PBEsol predicts that Ag2SnAsS4 (space group P1) has a computed energy gap of 0.00 eV.

PBEsol predicts that Cs2MnCdBr6 (space group P-6m2) (2 + 2 superlattice) (remark: not the ground state) has an E_form of -1.37 eV atom⁻¹.

MACE-MPA-0 (machine-learned potential) predicts that ordered Mo0.5W0.5Ni3 (space group P4/mmm) (1:1 superlattice) has an elastic stiffness coefficient c44 of 124.4 GPa, a Poisson's ratio (Voigt–Reuss–Hill average) of 0.339, a polycrystalline longitudinal sound velocity of 5.418 km/s, a transverse acoustic velocity v_T in polycrystalline form of 2.671 km/s and a Debye temperature Θ_D from the average sound velocity of 388.5 K.

r2SCAN predicts that Nb2NiPt (space group P2/m) (4 + 4 superlattice) has a near-Fermi-level density of states (DOS, window half-width ≈ 0.4 eV) of 0.866 states/eV per atom.